Computed values

According to ωB97M-V//ωB97X-D3(BJ), the gas-phase dissociative ionization e⁻ + SnMe2(OH)2 → SnMe2(OH)⁺ + OH + 2 e⁻ (remark: not checked against measurements) has a thermochemical threshold at 0 K of 10.66 eV.
According to r2SCAN+rVV10, the polar Pca2₁ phase of HfO2 with 9.38 cat.% Co and compensating vacancies on 4.69% of O sites (unstressed, one Hf29Co3O61 special quasi-random structure, single-domain, long axis labelled 1, positive 3 along the polarization relative to the fluorite parent phase) (remark: not checked against measurements) has an elastic stiffness C44 of 69 GPa, an elastic stiffness C55 of 70 GPa and an elastic stiffness C66 of 98 GPa.
According to r2SCAN-D4/SMD//B3LYP-D4, aqueous-phase silicon–nitrogen bond hydrolysis assisted by H3PO4 in silicon nitride modeled as the Si(NHSiH3)3-NH2 cluster (extra explicit waters: 3, etchant: 1 M, mechanism: associative) (remark: this method missed its lab check; the change with temperature is unreliable; ωB97M-V's Si-N barriers are far below those from measured etch rates) has a log10 of the reaction rate per bond in 1/s from the Eyring equation at 80 °C with 1 M etchant of 4.9 and a log10 of the reaction rate per bond in 1/s from the Eyring equation at 160 °C with 1 M etchant of 6.2.
According to one-shot HSE06 on r2SCAN+rVV10 orbitals and geometries, a free-standing (011) film of 8 cation layers cut from monoclinic (P21/c) HfO2 (with 1 H2O taken up on each face per 37 Å² cell) (remark: not checked against measurements; sensitive to the arrangement of H) has a change in ionization potential relative to the bare film (from the bulk VBM, averaged over both surfaces) of -0.15 eV.
At the r2SCAN on r2SCAN+rVV10 geometries level, a Si atom (bonded to 4 O) of intact adsorbed Si(OEt)4 on Si(100)-p(2×2) (clean, buckled dimers) (coverage 0.85 × 10¹⁴ cm⁻²) (remark: at best metastable, as a reacted form is lower) shows a net Bader charge of the silicon atom in the ground state of 3.19 e, an atoms-in-molecules (AIM) charge on Si with the core vacancy present and its charge counted of 3.39 e and a Bader electron gain ΔN of the adsorbate in response to core ionization (overestimates the transferred charge) of 0.15.
According to transition-state theory on r2SCAN+rVV10, the reaction [C2H3O2]* + HfCp2Me2 → Me* + [C2H3O2]Hf(C5H5)2Me* (HfCp2Me2 = bis(cyclopentadienyl)dimethylhafnium) at a full inhibitor layer of acetic acid (bound by AcOH → C2H3O2* + ½ H2; 7.4 per nm²) on W(110) (clean surface) (1.48 nm² periodic slab, gas held at 10 Pa) (remark: not checked against measurements; from a constrained structure, not a true saddle; the final products' energy is unknown; with estimated vibrations) has a lg(r_net / s⁻¹) per site, competing pathways excluded, T = 150 °C of -81.5, a lg(r_net / s⁻¹) per site, competing pathways excluded, T = 250 °C of -66.6 and a lg(r_net / s⁻¹) per site, competing pathways excluded, T = 350 °C of -56.6.
At the DFT (r2SCAN) level, Al,Ge-codoped polar orthorhombic (Pca2_1) Hf0.5Zr0.5O2 with Al on 6.25% and Ge on 3.12% of the cation sites and compensating vacancies on 1.56% of the O sites (cell relaxed to zero stress, single Zr15Hf14Al2GeO63 SQS, lowest-energy polarization inversion path found with no imposed uniformity, 32 f.u.) (remark: not checked against measurements) shows a ferroelectric switching barrier of 18.5 meV per formula unit.
At the RPBE//rev-vdW-DF2 level, fluorine abstraction from adsorbed Al(N(CH3)2)3F by the aluminum/rhodium-terminated (110) face of RhAl to leave Al(N(CH3)2)3 and F on the surface shows a transition-state energy relative to the adsorbed reactant of 0.61 eV.
At the ωB97M-V//r2SCAN+rVV10 level, the reaction [C2H3O2]* + Ru(chd)(CO)3 → [C2H3O2]Ru(chd)(CO)2* + CO (Ru(chd)(CO)3 = tricarbonyl(1,3-cyclohexadiene)ruthenium) at a full inhibitor layer of acetic acid (bound by AcOH + OH* → C2H3O2* + H2O; 3.4 per nm²), less one molecule per cell, on a-SiO2 (4.1 OH/nm²) (1.45 nm² surface unit cell) (remark: not checked against measurements; one patch of a glass that a learned potential made; the slab has a lower form) shows an energy change of reaction from isolated reactants to adsorbed products of 0.41 eV and a ΔE_rxn (separated reactants → separated products) of 0.66 eV.
At the HSE06 (partly with r2SCAN force constants) + T-matrix and Boltzmann transport level, Er on In's site in zinc-blende InAs (F-43m) (neutral, 1e20 defects/cm³) (remark: the same calculation in r2SCAN missed its lab check) shows a mean phonon relaxation rate due to defect scattering at 0.5 THz of 0.20 ns⁻¹, a mean phonon relaxation rate due to defect scattering at 1 THz of 7.6 ns⁻¹, a mean phonon relaxation rate due to defect scattering at 1.5 THz of 71 ns⁻¹ and a mean phonon relaxation rate due to defect scattering at 2 THz of 26 ns⁻¹.
At the DFT (r2SCAN) level, silicon-site tin (Sn_Si) in C54 TiSi2 (Fddd) (remark: not checked against measurements) shows an algebraically smallest eigenvalue of Pij, the elastic dipole tensor (positive if the crystal expands) of 8.6 eV, a second-largest principal component of the elastic dipole tensor (positive if the defect expands the lattice) of 10.3 eV and a largest eigenvalue of the defect force-dipole tensor (positive when the defect expands the lattice) of 10.7 eV.
At the hybrid DFT (HSE06) level, interstitial H near the interface of HfO2/SiO2 on Si(001) (SiO2 on the top face of Si(001), in the amorphous SiO2 0.2 Å from interface 1, 2-fold Si-coordinated at charge +1, 1-fold at charge -1) (remark: one site in one model) shows a net spin polarization N↑ − N↓ in charge state -1 of 0.00 Bohr magnetons, a d(H–Si), shortest bond of the H atom, q = -1 of 1.527 Å and an IAO charge of the H atom, charge state -1 of -0.19 e.
At the ωB97M-V//ωB97X-D3(BJ) level, the gas-phase DEA pathway from H3PO3 to the fragment anion OH⁻ and its neutral counterpart HOPHO (parent molecule: phosphonic acid) (remark: not checked against measurements) shows a thermochemical threshold at 0 K of 3.36 eV.
According to r2SCAN on HSE06 geometries, a pair made of a native carbon interstitial and a native carbon interstitial (C_i–C_i) in 4H-SiC (4H polytype, charge +1, spin 1/2, about Cs symmetry, nucleus: Si with 4 C at 1.81 to 1.86 Å, 2.68 Å from the atom with the most spin) has a ∫(ρ↑ − ρ↓) dV over the atom's Voronoi cell of 0.076 electrons.
At the r2SCAN+rVV10 level, V_O near the SiO2/Si(001) interface, model 2 (0.3 Å into the amorphous SiO2 from interface 1, total charge 0, reaction: Si-Si + H2O → Si-OH + H-Si) (remark: one path at one site in one model; the bonds that change differ from those named; not checked against measurements) shows a forward reaction barrier of 0.22 eV, a reverse activation energy of 1.80 eV and an energy change of the reaction (products minus reactants) of -1.58 eV.
At the r2SCAN-D4//ωB97X-D3(BJ) level, the gas-phase ion-pair formation e⁻ + TaOF → TaO⁺ + F⁻ + e⁻ (remark: not checked against measurements) shows a thermochemical threshold at 0 K of 10.64 eV.
According to rev-vdW-DF2, RhH(PF3)4 adsorbed on Rh(111) (remark: this method missed its lab check on binding energies; an adsorbed state has a lower form, perhaps behind a barrier) has a harmonic Gibbs free energy of adsorption at 10 Pa and 200 °C of 0.32 eV, a harmonic Gibbs free energy of adsorption at 10 Pa and 300 °C of 0.63 eV and a harmonic Gibbs free energy of adsorption at 10 Pa and 400 °C of 0.94 eV.
At the r2SCAN+rVV10 with HSE06 band edges level, a chromium interstitial (Cr_i) in 2H-WSe2 (remark: a lower state may be missing; less sure for a partly filled d or f shell; a charge may not be stable) shows a (2+/1+) double donor level above the valence band of 0.05 eV and a (2+/1+) double donor level below the conduction band of 1.45 eV.
At the rev-vdW-DF2 level, the reaction cyclo[CCCCHCHCH]* → CCHCHCHCC* on Si-terminated tetragonal WSi2(112) (remark: the barrier may be too low, as DFT didn't follow the whole path) shows a transition-state C–C bond length for the bond being broken of 2.10 Å, an imaginary frequency of the transition state (magnitude, rigid slab) of 152 1/cm, a net Bader charge of the adsorbate at the transition state of -2.69 e and a ΔE_ZPE‡ for the forward reaction of -0.12 eV.
According to r2SCAN+rVV10, SiH2(NEt2)2 adsorbed on amorphous Al2O3 with 7.2 OH per nm² (adsorbed without dissociation, 0.45/nm²) (remark: one small patch, and a learned potential made the glass; the surface is metastable, as it has a lower form) has a minimum N-Al distance between adsorbate N and surface Al of 2.10 Å, a largest Δr(Si–N) upon adsorption of 0.112 Å, a largest Δr(C–N) upon adsorption of 0.056 Å and a largest Δr(Si–H) upon adsorption of -0.023 Å.
According to rev-vdW-DF2//r2SCAN+rVV10, the removal of one surface atom as Ag(g) on initially bare Ag(100), after adsorbing 12.0 Cl per nm² (1.33 nm² cell) (remark: not checked against measurements; a rebuilt layer, which a real surface needn't reach; an upper bound) has an E_rem, lowest value among the sites found, any ligands sourced from the surface of 2.61 eV.
At the scalar-relativistic r2SCAN level, an isolated system of one neutral iodine atom and one neutral iridium atom (lowest-lying electronic state obtained) shows an E(next) − E(lowest) for the electron configurations found at R = 1.6 Å of 0.94 eV, an E(next) − E(lowest) for the electron configurations found at R = 1.8 Å of 0.79 eV, an E(next) − E(lowest) for the electron configurations found at R = 2 Å of 0.24 eV and an E(next) − E(lowest) for the electron configurations found at R = 2.2 Å of 0.07 eV.
According to HSE06-D3//r2SCAN+rVV10, MeOH adsorbed on fluorinated rutile SnO2(110), with 4.7 terminal F and 4.7 bridging F per nm² (coverage 0.78 per nm², intact) (remark: not checked against measurements; depends on the slab's thickness) has an electronic adsorption energy ΔE_ads, exothermic negative of -0.72 eV.
According to r2SCAN-D4//ωB97X-D3(BJ), electron-impact ion-pair formation from gas-phase Sb(OH) giving Sb⁺ + OH⁻ (remark: not checked against measurements; an atom's spin-orbit lowering may be too small) has a thermochemical threshold at 0 K of 10.30 eV.